DFT results

- 3C-SiC, Cu_{Si}, 3C polytype, charge 0, spin 3/2, about Td symmetry, nucleus: Si with 4 C at 1.88 to 1.89 Å, 6.17 Å from the atom with the most spin, mean of 12 alike: r2SCAN on HSE06 geometries Voronoi spin population of the atom 0.003 electrons
- monoclinic HfO2 (P21/c), N on O's site next to Ta on Hf's site, charge +1, spin 1/2, on the O site with 3 Hf at a mean 2.08 Å, about C1 symmetry, nucleus: Hf with 6 O at 2.05 to 2.24 Å and 1 N at 2.16 Å, 2.16 Å from the atom with the most spin: hybrid DFT (HSE06) (remark: this charge is never the stable one) Voronoi spin population of the atom 0.002 electrons, integrated s spin density inside the atomic PAW sphere -0.001 electrons, d-orbital spin population in the atom's PAW sphere -0.002 electrons
- Ge, (P_{Ge}–Vac_{Ge}) defect complex, at the measured lattice, charge -2, spin 1/2, about Cs symmetry, nucleus: Ge with 4 Ge at 2.45 to 2.49 Å, 4.33 Å from the atom with the most spin, mean of 2 alike: DD-PBE0 on HSE06 geometries (remark: probably depends on the cell's size; sensitive to the k-mesh) Voronoi spin population of the atom 0.034 electrons
- zinc-blende SiGe, Ni_{Si}, an ordered alloy, charge +1, spin 1/2, about C3v symmetry, nucleus: Si with 4 Ge at 2.40 Å, 7.84 Å from the atom with the most spin, mean of 3 alike: hybrid DFT (HSE06) (remark: sensitive to the k-mesh) Voronoi spin population of the atom 0.009 electrons, integrated s spin density inside the atomic PAW sphere 0.001 electrons, p-orbital spin population in the atom's PAW sphere 0.003 electrons
- alpha-Al2O3 (R-3c), (Ga_{Al}–La_{Al}) defect complex, charge -1, spin 1/2, about C1 symmetry, nucleus: La with 10 O at 2.13 to 3.04 Å, part of the defect, 3.31 Å from the atom with the most spin: r2SCAN on HSE06 geometries (remark: this charge is never the stable one) Voronoi spin population of the atom 0.004 electrons
- ZnO (zinc oxide), (Ag_{Zn}–Li_{Zn}) defect complex, charge 0, spin 1, about Cs symmetry, nucleus: Ag with 4 O at 2.10 to 2.12 Å, part of the defect and with the most spin: DD-PBE0 on HSE06 geometries Voronoi spin population of the atom 0.590 electrons
- hexagonal La2O3 (P-3m1), Al on La's site next to Zr on La's site, charge 0, spin 1/2, about Cs symmetry, nucleus: La with 7 O at 2.40 to 2.65 Å, 4.01 Å from the atom with the most spin, mean of 2 alike: PBEsol on HSE06 geometries (remark: this charge is never the stable one) Voronoi spin population of the atom 0.007 electrons
- Si, (Au_{Si}–Ga_{Si}) defect complex, charge +1, spin 1/2, about Cs symmetry, nucleus: Si with 3 Si at 2.34 to 2.36 Å and 1 Au at 2.42 Å, with the most spin: hybrid DFT (HSE06) Voronoi spin population of the atom 0.224 electrons, integrated s spin density inside the atomic PAW sphere 0.009 electrons, p-orbital spin population in the atom's PAW sphere 0.090 electrons, d-orbital spin population in the atom's PAW sphere 0.001 electrons
- GaN (gallium nitride), (Fe_{Ga}–Ge_{Ga}) defect complex, charge +1, spin 5/2, about Cs symmetry, nucleus: Fe with 4 N at 1.95 to 2.01 Å, part of the defect and with the most spin: PBEsol on HSE06 geometries Voronoi spin population of the atom 3.831 electrons
- zircon-type ZrSiO4, (P_{Si}–Y_{Zr}) defect complex, charge +1, spin 1/2, about Cs symmetry, nucleus: P with 4 O at 1.53 to 1.54 Å, part of the defect, 5.29 Å from the atom with the most spin: DD-PBE0 on HSE06 geometries Voronoi spin population of the atom 0.000 electrons
- Si2N2O (Cmc21), F on O's site next to F on O's site, charge -1, spin 1/2, about Cs symmetry, nucleus: Si with 1 O at 1.64 Å and 3 N at 1.72 to 1.73 Å, 3.03 Å from the atom with the most spin, mean of 2 alike: hybrid DFT (HSE06) (remark: this charge is never the stable one) Voronoi spin population of the atom 0.010 electrons, integrated s spin density inside the atomic PAW sphere 0.003 electrons, p-orbital spin population in the atom's PAW sphere 0.004 electrons, d-orbital spin population in the atom's PAW sphere 0.001 electrons
- beta-Si3N4 (P63/m), Os on Si's site, charge -1, spin 1/2, about Cs symmetry, nucleus: Os with 5 N at 1.89 to 2.46 Å, part of the defect and with the most spin: PBEsol on HSE06 geometries Voronoi spin population of the atom 0.586 electrons
- GaAs (gallium arsenide), (Ga_{As}–Ga_{As}) defect complex, charge -1, spin 1/2, about C1 symmetry, nucleus: Ga with 4 As at 2.44 to 2.46 Å, 6.13 Å from the atom with the most spin: r2SCAN on HSE06 geometries (remark: sensitive to the k-mesh) Voronoi spin population of the atom 0.029 electrons
- monoclinic ZrO2 (P21/c), Mg on Zr's site next to Ta on Zr's site, charge 0, spin 1/2, about C1 symmetry, nucleus: Ta with 7 O at 1.87 to 2.29 Å, part of the defect, 4.26 Å from the atom with the most spin: DD-PBE0 on HSE06 geometries (remark: this charge is never the stable one) Voronoi spin population of the atom 0.000 electrons
- cubic Y2O3 (Ia-3), N on O's site next to interstitial H, charge -1, spin 1/2, about C1 symmetry, nucleus: Y with 6 O at 2.27 to 2.35 Å, 3.76 Å from the atom with the most spin: hybrid DFT (HSE06) (remark: this charge is never the stable one) Voronoi spin population of the atom 0.136 electrons, integrated s spin density inside the atomic PAW sphere 0.008 electrons, p-orbital spin population in the atom's PAW sphere 0.014 electrons, d-orbital spin population in the atom's PAW sphere 0.073 electrons, f-orbital spin population in the atom's PAW sphere 0.003 electrons
- wurtzite AlN (P63mc), Mn on Al's site, charge 0, spin 2, about C3v symmetry, nucleus: Mn with 4 N at 1.91 to 1.99 Å, part of the defect and with the most spin: hybrid DFT (HSE06) Voronoi spin population of the atom 3.779 electrons, integrated s spin density inside the atomic PAW sphere 0.023 electrons, p-orbital spin population in the atom's PAW sphere 0.052 electrons, d-orbital spin population in the atom's PAW sphere 3.617 electrons